DFT results

the gas-phase reaction Nb(NEt2)5 + H2O → Nb(NEt2)4(OH) + HNEt2 was studied in ωB97M(2)//PBE0-D3(BJ) (remark: not checked against measurements; the barrier from the reactants' complex may be much higher), where its activation enthalpy at 298 K (one step, from separated reactants) equals 5.1 kJ/mol.